Computed values

Calculations on PuCu4Ga in Cmmm, orthorhombic with r2SCAN (remark: the magnetic order is undecided) yield a largest site-resolved magnetic moment of 4.89 Bohr magnetons, a saturation magnetisation μ_0M_s of 0.71 T, an absolute value of the spin polarization at EF of 23 % and a magnetic energy difference ΔE = E_other − EFM (lowest-energy other order) of 1 meV per magnetic atom.

With r2SCAN, we obtain for Ti3Nb3Sn2 in R32, rhombohedral (remark: the magnetic order is undecided) a largest site-resolved magnetic moment of 0.35 Bohr magnetons, a saturation magnetisation μ_0M_s of 0.14 T, an absolute value of the spin polarization at EF of 9 % and a magnetic energy difference ΔE = E_other − EFM (lowest-energy other order) of 5 meV per magnetic atom.

With r2SCAN, we obtain for V4Ni5 in I4/mmm, tetragonal a largest site-resolved magnetic moment of 0.62 Bohr magnetons, a saturation magnetisation μ_0M_s of 0.00 T, an absolute value of the spin polarization at EF of 0.00 % and a magnetic energy difference ΔE = E_other − EFM (lowest-energy other order) of -6 meV per magnetic atom.

With r2SCAN, we obtain for InRu2O6 in P321, trigonal a largest site-resolved magnetic moment of 1.21 Bohr magnetons, a saturation magnetisation μ_0M_s of 0.00 T, an absolute value of the spin polarization at EF of 0.00 % and a magnetic energy difference ΔE = E_other − EFM (lowest-energy other order) of -79 meV per magnetic atom.

Calculations on La3N2 in P-3m1, trigonal with r2SCAN+D4 (remark: the magnetic order is undecided) yield a largest site-resolved magnetic moment of 0.06 Bohr magnetons, a saturation magnetisation μ_0M_s of 0.07 T and an absolute value of the spin polarization at EF of 16 %.

Calculations on VPd6Au in P4/mmm, tetragonal with r2SCAN yield a largest site-resolved magnetic moment of 1.30 Bohr magnetons, a saturation magnetisation μ_0M_s of 0.00 T, an absolute value of the spin polarization at EF of 0.00 % and a magnetic energy difference ΔE = E_other − EFM (lowest-energy other order) of -37 meV per magnetic atom.

With HSE06, we obtain for La8V7TcO32 in P1, triclinic (remark: the magnetic order is undecided) a largest site-resolved magnetic moment of 0.92 Bohr magnetons and a saturation magnetisation μ_0M_s of 0.03 T.

With r2SCAN+rVV10, we obtain for AuIn24As7Se48 in P1, triclinic a largest site-resolved magnetic moment of 0.40 Bohr magnetons, a saturation magnetisation μ_0M_s of 0.00 T and a magnetic energy difference ΔE = E_other − EFM (lowest-energy other order) of -3 meV per magnetic atom.